r²SCAN with HSE06 band edges predicts that S_N in magnesium zirconium nitride MgZrN2 (I4_1/amd, #141) (growth conditions most conducive to defect formation) has a formation energy (E_F = E_g/2) of 1.34 eV.
r²SCAN+rVV10 with HSE06 band edges gives Li_Cd in AgCuCdSiTe4 (I-4, #82) (growth conditions most conducive to defect formation) a formation energy in the 0 charge state with the Fermi level at the valence band maximum of 0.48 eV and a formation energy in the -1 charge state with the Fermi level at the valence band maximum of 0.52 eV.